Calculated properties

Q: What does r2SCAN+D3(BJ)-ATM give for neutral Mo on the Al site (next to 4 Al, 2 Mo and 6 Ti) in Ti<sub>4</sub>MoAl<sub>3</sub> (Cm) (32-atom cell, from the pure elements)?
A: The defect formation enthalpy ΔH<sub>f</sub> is 0.97 eV.

Q: What does r2SCAN-L give for a neutral Pt-on-Au antisite (site 2 of 3) in PtAu2Cu3 (C2/m) (36-atom cell, from the pure elements) (remark: doubtful: it includes the strain energy of another functional's geometry)?
A: The defect formation enthalpy ΔH<sub>f</sub> is -0.35 eV.

Task: estimate the PBEsol result for neutral K on the Pb site in K<sub>2</sub>PbHfSe<sub>4</sub> (P2/m) (32-atom cell, from the pure elements).
Answer: defect formation enthalpy ΔH<sub>f</sub> -0.26 eV

Q: What does PBEsol give for a neutral Co interstitial in Y2CoNiB2N2 (P-4m2) (32-atom cell, from the pure elements)?
A: The defect formation enthalpy ΔH<sub>f</sub> is 4.82 eV.

Q: What does PBEsol give for a neutral In vacancy (next to 9 In and 3 Sn) in In5Sn (R32) (24-atom cell, Sn-rich)?
A: The defect formation enthalpy ΔH<sub>f</sub> is 0.43 eV.

Task: estimate the PBEsol result for a neutral Sn vacancy in K<sub>2</sub>SnSe<sub>3</sub> (P-1) (36-atom cell, from the pure elements).
Answer: defect formation enthalpy ΔH<sub>f</sub> 2.04 eV

Q: What does r2SCAN+rVV10 give for neutral Ni on the As site (site 2 of 3) in Ca<sub>2</sub>Pd<sub>3</sub>NiAs<sub>4</sub> (P-4m2) (30-atom cell, from the pure elements)?
A: The defect formation enthalpy ΔH<sub>f</sub> is 0.74 eV.

Task: estimate the r2SCAN result for a neutral Ni vacancy (site 3 of 5) in MnNi<sub>14</sub>As (P4/mmm) (32-atom cell, from the pure elements).
Answer: defect formation enthalpy ΔH<sub>f</sub> 1.67 eV

Q: What does HSE06 give for a neutral Cu vacancy (next to 1 Cu and 2 Si) in Y<sub>3</sub>Cu<sub>4</sub>Si<sub>2</sub> (C2/m) (27-atom cell, from the pure elements) (remark: doubtful: it includes the strain energy of another functional's geometry)?
A: The defect formation enthalpy ΔH<sub>f</sub> is 1.28 eV.

Task: estimate the PET-MAD-S 1.6 (machine-learned potential) result for a neutral Bi vacancy in Sc<sub>4</sub>InBiN<sub>2</sub> (P-6m2) (32-atom cell, from the pure elements).
Answer: defect formation enthalpy ΔH<sub>f</sub> 1.29 eV

Q: What does r2SCAN give for a neutral N vacancy (next to 6 Zr) in HfZr<sub>3</sub>N<sub>4</sub> (P-6m2) (32-atom cell, from the pure elements)?
A: The defect formation enthalpy ΔH<sub>f</sub> is 3.77 eV.

Q: What does r2SCAN+rVV10 give for neutral Cr on the Ti site in Cu<sub>2</sub>Ti<sub>3</sub>CrS<sub>8</sub> (R-3m) (28-atom cell, from the pure elements) (remark: not the ground state; doubtful: it includes the strain energy of another functional's geometry)?
A: The defect formation enthalpy ΔH<sub>f</sub> is 1.48 eV.

Q: What does r2SCAN+SOC give for neutral In on the Pd site (site 3 of 3) in Ba<sub>2</sub>Pd<sub>4</sub>InSn<sub>3</sub> (P-4m2) (30-atom cell, from the pure elements) (remark: doubtful: it includes the strain energy of another functional's geometry)?
A: The defect formation enthalpy ΔH<sub>f</sub> is 0.58 eV.

Task: estimate the rev-vdW-DF2 result for neutral Ga on the Al site (next to 1 N) in Ga<sub>2</sub>AlNP<sub>2</sub> (Cm) (36-atom cell, from the pure elements) (remark: doubtful: it includes the strain energy of another functional's geometry).
Answer: defect formation enthalpy ΔH<sub>f</sub> 0.61 eV

Task: estimate the PBEsol result for neutral As on the P site (site 2 of 4) in Ga<sub>2</sub>PAs (P1) (32-atom cell, from the pure elements).
Answer: defect formation enthalpy ΔH<sub>f</sub> 0.19 eV

Task: estimate the HSE06 result for a neutral S vacancy (site 1 of 3) in Mg2Pb3S3Se2 (Cm) (30-atom cell, from the pure elements) (remark: doubtful: it includes the strain energy of another functional's geometry).
Answer: defect formation enthalpy ΔH<sub>f</sub> 2.71 eV

Task: estimate the PBEsol result for a neutral Zn vacancy (site 1 of 2) in PtCu<sub>3</sub>Zn<sub>4</sub> (Pmma) (32-atom cell, from the pure elements).
Answer: defect formation enthalpy ΔH<sub>f</sub> 1.38 eV

Task: estimate the HSE06 result for a neutral Ge vacancy (site 2 of 3) in La<sub>2</sub>PdCu<sub>3</sub>Ge<sub>4</sub> (P-4m2) (30-atom cell, from the pure elements) (remark: doubtful: it includes the strain energy of another functional's geometry).
Answer: defect formation enthalpy ΔH<sub>f</sub> 1.07 eV

Q: What does PBEsol give for a neutral W vacancy (6-fold site) in Nb<sub>2</sub>WAlC<sub>2</sub> (P3m1) (48-atom cell, from the pure elements)?
A: The defect formation enthalpy ΔH<sub>f</sub> is 2.05 eV.

Task: estimate the PBEsol result for a neutral vanadium vacancy in CsVN<sub>2</sub> (Fd-3m) (32-atom cell, from the pure elements) (remark: doubtful).
Answer: defect formation enthalpy ΔH<sub>f</sub> 11.53 eV

Q: What does SCAN+rVV10 give for a neutral Ga antisite on the In site (GaIn) in monoclinic Al2GaInN4 (C2/m) (32-atom supercell, referenced to the pure elements) (remark: doubtful: it includes the strain energy of another functional's geometry)?
A: The defect formation enthalpy ΔH<sub>f</sub> is -0.93 eV.

Q: What does HSE06+D3(BJ) give for a neutral Sb vacancy (site 2 of 2) in BiInSb<sub>2</sub>Te<sub>6</sub> (P1) (30-atom cell, from the pure elements) (remark: doubtful: it includes the strain energy of another functional's geometry)?
A: The defect formation enthalpy ΔH<sub>f</sub> is 2.79 eV.

Q: What does HSE06 give for neutral Al on the Y site in Y<sub>2</sub>Cu<sub>4</sub>GaAl<sub>3</sub> (P-4m2) (30-atom cell, from the pure elements) (remark: doubtful: it includes the strain energy of another functional's geometry)?
A: The defect formation enthalpy ΔH<sub>f</sub> is 3.09 eV.

Q: What does PBEsol give for a neutral Y interstitial in LaYSc<sub>6</sub> (P-6m2) (24-atom cell, from the pure elements)?
A: The defect formation enthalpy ΔH<sub>f</sub> is 1.53 eV.